Computed values

- InSe(0001) (P6_3/mmc) on AlGaN2(010) (Pmc2_1) [wurtzite (10-10)]: r²SCAN+rVV10 ideal work of separation 0.36 J m-2, minimum interfacial distance 2.94 Å, interfacial dipole energy -0.36 eV
- I41/amd TiO2(112) on P4/nmm BiOF(001): r²SCAN+rVV10 ideal work of separation 1.30 J m-2, minimum interfacial distance 1.96 Å, interfacial dipole energy 1.34 eV